First-principles data

Sn2Ni2Sb (P21/m) | r2SCAN meta-GGA | Sb-site Vzz -7.84 ×10²¹ V/m² | electric field gradient asymmetry η at the antimony nucleus 0.39 | magnitude of CQ(Sb) 103 MHz | highest nuclear quadrupole resonance frequency of antimony 30.0 MHz